Computed values

We ran DD-r²SCAN on the (Mg$_{Hf}$–N$_{O}$) defect complex in polar orthorhombic hafnia in Pca2$_1$, orthorhombic (most stable geometry for each charge state) (remark: the supercell may bias an open shell's anisotropy; not checked against measurements) and found that its ∂E^f/∂ε$_{biax}$, (001) plane, tensile ε > 0, q = +2, E$_F$ = VBM is -41 meV/% and its ∂E$_{form}$/∂ε for [100] uniaxial loading with free lateral relaxation, tensile strain positive, charge +2, Fermi energy at the VBM is -9 meV/%. We ran PBEsol on HSE06 geometries on the point defect Fe$_{i}$ in alpha-quartz silicon dioxide (charge +1, spin 3/2, about C2 symmetry, nucleus: Fe with 4 O at 2.11 Å, part of the defect and with the most spin) and found that its net spin within the atom's Voronoi cell is 2.874 electrons. We ran r²SCAN ΔSCF on an O atom (of a hydroxyl; neighbours Zn at 2.09 Å (which has 4 O), Zn at 2.11 Å (4 O), In at 2.26 Å (6 O); H at 0.975 Å; 0.98 Å from the defect) at interstitial H (charge +1; as a hydroxyl; nearest metals Zn at 2.4 Å, In at 2.5 Å, Zn at 2.6 Å, Ga at 3.3 Å and Ga at 3.7 Å) in low-density amorphous InGaZnO$_4$ (4.75 g/cm³) (remark: a learned potential made the glass; without the cell's charged background, about 0.2 eV higher per unit of positive charge) and found that its ΔBE(O 1s) relative to the O mean in the defect-free film is 1.52 eV. We ran r²SCAN+rVV10 with HSE06 band edges on the point defect Ge$_{Se}$ in 2H-tungsten diselenide (dopant-favourable growth limit, (Δμ_Ge, Δμ_Se) = (0, -0.92) eV with respect to the elements) (remark: not checked against measurements) and found that its formation energy in the 0 charge state with the Fermi level at the valence band maximum is 2.24 eV, its formation energy in the -1 charge state with the Fermi level at the valence band maximum is 2.72 eV, its formation energy in the -2 charge state with the Fermi level at the valence band maximum is 3.84 eV and its ΔH$_f$ (E$_F$ = E$_{VBM}$ + E$_g$/2) is 1.97 eV.